Within r²SCAN, Mo2Ga2C in P63/mmc is found to have a formation energy of -0.15 eV/atom. Within r²SCAN, Nb2TcS (niobium technetium sulfide) in No. 11 (NM calculation) is found to have a volume of 16.6 Å³/atom. Within r²SCAN, CaDy2Ta2WN6 in No. 63 (remark: 4f moments left out) is found to have a net magnetic moment of 0.00 μB/atom. Within phonons at Γ and the response to a field (r2SCAN), CsRh5S8 in C2/m (temperature: 600, bands: hse06, carriers: holes, doping: 19) is found to have a static permittivity, as AMSET was given it of 19.2 and a polar phonon's effective energy of 15 meV.